Crystal  Case  Method  Remark  Result
clean (0001) surface of hexagonal La2O3  surface O atom (bonded to 4 La; 0.9 Å below the adsorbate-free surface's top heavy atom) beside reacted SiCl4 (split into Cl3Si (on La and O) and Cl (on La)), adsorbate coverage of 0.83 per nm²  r2SCAN ΔSCF on r2SCAN+rVV10 geometries  its lab check passed, but had no case like this; the substrate's O line converged slowly; other products may be lower  initial-state part of the O 1s shift (relative to the substrate's own line) -0.35 eV
orthorhombic Hf0.5Zr0.5O2(100)/amorphous Al2O3 stack  O atom (bonded to 3 Al at 1.77 to 1.85 Å; 2.7 Å from the defect's centre; 2.4 Å into the amorphous Al2O3 from the interface) at an O vacancy (charge -1; spin moment 1 μB; at the interface) in a stack  PBEsol ΔSCF on HSE06 geometries  atoms' shifts narrowly missed their lab check; one small model of the interface; the alloy is an ordered stand-in  initial-state part of the O 1s shift (relative to the same atom without the defect) -0.07 eV; final-state (screening) part of the O 1s shift (relative to the same atom without the defect) -0.29 eV
fluorinated (-111) facet of m-HfO2 (θ_F = 18.3 nm⁻²)  O atom (bonded to O) of intact adsorbed O3, adsorbate coverage of 0.76 per nm²  r2SCAN ΔSCF on r2SCAN+rVV10 geometries  not checked against measurements; the surface is metastable, as it has a lower form  initial-state part of the O 1s shift (relative to O bonded to O in gaseous O3) 1.81 eV
hydroxylated α-Al2O3(0001), with 15.3 bridging OH per nm²  O atom (in C4H10AlO3; bonded to H, O and Al; donating an H bond to O) of the adsorbed product of the step O-AlEt2* + O3 → O-AlEt(CH2CH2-OOOH)* (earlier: AlEt3 monomer binds at O-H and loses Et as C2H6), coverage 0.73 per nm²  r2SCAN ΔSCF on r2SCAN+rVV10 geometries  its lab check passed, but had no case like this; the product may have lower forms  initial-state part of the O 1s shift (relative to the substrate's own line) 3.49 eV
clean (010) surface of β-Ga2O3  surface O atom (bonded to 2 Ga, and to Mo of the adsorbate; 0.2 Å below the adsorbate-free surface's top heavy atom) beside reacted MoF6 (split into F4Mo (on Ga and O) and 2 × F (on Ga)), adsorbate coverage of 0.73 per nm²  r2SCAN ΔSCF on r2SCAN+rVV10 geometries  its lab check passed, but had no case like this; the surface is metastable, as it has a lower form; other products may be lower  initial-state part of the O 1s shift (relative to the substrate's own line) 1.81 eV
α-cristobalite SiO2(101) surface with 4.9 single silanol groups per nm²  O atom (in C6H18N3O3Zr; bonded to O and C; accepting an H bond from O) of the adsorbed product of the step O-Zr(NMe2)3* + O3 → O-Zr(NMe2)2(NMeCH2-OOOH)* (earlier: Zr(NMe2)4 binds at O-H and loses NMe2 as HNMe2), adsorbate coverage of 0.61 per nm²  r2SCAN ΔSCF on r2SCAN+rVV10 geometries  its lab check passed, but had no case like this; the product may have lower forms  initial-state part of the O 1s shift (relative to the substrate's own line) 1.83 eV
hydroxylated (111) surface of bixbyite-type In2O3 with a bridging OH coverage of 3.4 nm⁻²  O atom (in HO2; bonded to H and O, and to In of the surface) of the adsorbed product of the step OH* + H2O2 → OOH* + H2O, adsorbate coverage of 0.56 per nm²  r2SCAN ΔSCF on r2SCAN+rVV10 geometries  the product may have lower forms  initial-state part of the O 1s shift (relative to the substrate's own line) 3.11 eV
bare (110)-oriented molybdenum surface  O atom (bonded to C and Hf) of intact adsorbed Hf(OiPr)4, adsorbate coverage of 0.65 per nm²  r2SCAN ΔSCF on r2SCAN+rVV10 geometries  not checked against measurements  initial-state part of the O 1s shift (relative to O bonded to C and Hf in gaseous Hf(OiPr)4, after adding the adsorbate-free surface's work function) 1.44 eV
bare θ-TaN(0001), ending in Ta  O atom (in C6MoO6; bonded to C; one of 2 alike) of reacted Mo(CO)6 (split into C5MoO5 (on Ta) and CO (on Ta)), adsorbate coverage of 1.12 per nm²  r2SCAN ΔSCF on r2SCAN+rVV10 geometries  not checked against measurements; the surface is metastable, as it has a lower form; other products may be lower  initial-state part of the O 1s shift (relative to O bonded to C in gaseous hexacarbonylmolybdenum, after adding the adsorbate-free surface's work function) 0.21 eV
all-amorphous ZrO2-on-Al2O3 stack  O atom (bonded to 2 Zr at 1.98 to 2.03 Å with an angle of 139°; 5.3 Å from the defect's centre; 5.2 Å into the amorphous ZrO2 from the other interface) at an O vacancy (charge +1; spin moment 1 μB; 1.8 Å into the amorphous ZrO2 from the interface) in a stack  PBEsol ΔSCF on HSE06 geometries  atoms' shifts narrowly missed their lab check; one small model of the interface  initial-state part of the O 1s shift (relative to the mean line inside the amorphous ZrO2 without the defect) -0.08 eV; final-state (screening) part of the O 1s shift (relative to the mean line inside the amorphous ZrO2 without the defect) -0.13 eV
compressively strained SiO2/Si(001) (1.5% biaxial)  O atom (bonded to 2 Si at 1.60 to 1.71 Å with an angle of 140°; 3.0 Å from the defect's centre; 1.8 Å into the amorphous SiO2 from the interface) at interstitial O (charge -1; spin moment 1 μB; 4.1 Å into the amorphous SiO2 from the interface) in a stack  PBEsol ΔSCF on HSE06 geometries  atoms' shifts narrowly missed their lab check; one small model of the interface; includes a wider rearrangement of the stack; atoms move off their sites; a lower structure may be missing; not converged with the cell's size  initial-state part of the O 1s shift (relative to the same atom without the defect) -0.80 eV
TiO2(001) (anatase, hydroxylated, terminal OH at 4.7 nm⁻²)  surface O atom (bonded to O and 2 Ti; 1.3 Å below the adsorbate-free surface's top heavy atom) beside reacted F2 (split into 2 × F (on Ti)), adsorbate coverage of 0.78 per nm²  r2SCAN ΔSCF on r2SCAN+rVV10 geometries  its lab check passed, but had no case like this; the real surface's full reconstruction is left out; other products may be lower  initial-state part of the O 1s shift (relative to the substrate's own line) 2.36 eV
bare (111)-oriented aluminum surface  O atom (bonded to C and Si; O-C 1.47 Å, O-Si 1.66 Å) of intact adsorbed Si(OEt)4, adsorbate coverage of 0.91 per nm²  r2SCAN ΔSCF on r2SCAN+rVV10 geometries  not checked against measurements  initial-state part of the O 1s shift (relative to O bonded to C and Si in gaseous Si(OEt)4, after adding the adsorbate-free surface's work function) 2.41 eV